[HSE06 hybrid DFT] GeBi2Te4 (space group R-3m), at 8 GPa: calculated direct gap Eg,dir = 0.509 eV [measured: GeBi2Te4 (R-3m) at ambient pressure: band gap = 0.18 eV]
[DFT (PBE)] Ba₂Hf₂Se₃Te₃ (space group P6̄m2, no. 187), pressurized to 3 GPa: a = 7.368 Å, cell parameter along the c axis = 6.361 Å, crystallographic density Dx = 6.947 g/cc, mean nearest-neighbour (NN) spacing = 2.921 Å, shortest Hf–X distance (X in the first shell) = 2.664 Å, longest Hf bond length in the first coordination shell = 3.318 Å
[DFT-LDA] InI3 (space group P21/c): atomic volume = 40 Å3/atom
[DFT-LDA] Si₃Ge₅ (space group Cm, no. 8), +1% biaxial strain parallel to (001): strain energy = 2.247 meV atom⁻¹, mean in-plane normal stress in the tension-positive convention = 1.697 GPa
[r2SCAN meta-GGA] Pb₅C₂Ge₂Sn (space group R3m, no. 160): ΔHf = 0.8 eV/atom
[DFT (PBE)] LiFeP2O7 (space group P21), -3% uniaxial strain along [001] (remark: not the ground state): net spin moment = 0.5 μB per atom
[DFT (PBEsol)] TiO₂ (space group P3₂21, no. 154), +2.4% biaxial strain parallel to (0001) (remark: doubtful: it includes the strain energy of another functional's geometry): strain energy = 7.869 meV atom⁻¹
[MACE-MPA-0 (machine-learned potential)] Bi₂Sb (space group C2/m, no. 12): ΔHf = 0.0 eV/atom
[DFT (PBEsol)] ScInN₂ (space group R3̄m, no. 166), -0.75% [0001] uniaxial strain: strain averaged over the two transverse directions = 0.156 %
[DFT (PBEsol)] LiBiCl6 (space group R-3), +2% uniaxial strain along [0001], other dimensions held: calculated direct gap Eg,dir = 0.811 eV
[DFT (PBEsol)] TaNbO5 (space group P21/m), -4.5% biaxial strain in the (001) plane, other dimensions held: me* = 0.39 mₑ
[DFT (PBEsol)] AlZr₂NbO₈ (space group I4̄, no. 82), -2% [001] uniaxial strain (remark: doubtful): hole effective mass mh* harmonically averaged over directions = 1.598 mₑ